Computed values

compound & space group & case & method & result \\
\hline
Ni-Ag-In compound NiAgIn & P3m1 & with the lattice vectors of NiCuIn & DFT (PBEsol) & average DOS within approximately ±0.2 eV of the Fermi level 0.418 states/eV per atom \\
lithium cadmium chloride Li6CdCl8 & Fm-3m & - & DFT (PBE) & D_calc 2.540 g/cm^3; mean nearest-neighbour distance 2.615 angstrom; a 10.46 angstrom; mean Cd-site bond distance (CN = 6) 2.620 angstrom \\
BVSi2 & R3m & under an applied pressure of 4 GPa & PET-OMat-S (machine-learned potential) & volume 12.1 A^3/atom \\
cobalt nickel silicide Co2Ni3Si10 & I4/mmm & -1.5% (001) biaxial strain & r2SCAN meta-GGA & average DOS within approximately ±0.4 eV of the Fermi level 0.148 states/eV per atom \\
Zr6AlSiC4 & P-6m2 & - & DFT (PBEsol) & average DOS within approximately ±0.4 eV of the Fermi level 0.287 states/eV per atom \\
tin hafnium oxide SnHfO4 & Cmmm & - & DFT (PBE) & volume 12.7 A^3/atom \\
WS3 (tungsten trisulphide) & P4/ncc & - & DFT-LDA & calculated bandgap energy 0.74 eV \\
HfZrO4 (hafnium zirconate) & P-4m2 & -1.5% (001) biaxial strain & DFT (PBE) & volume 11.1 A^3/atom \\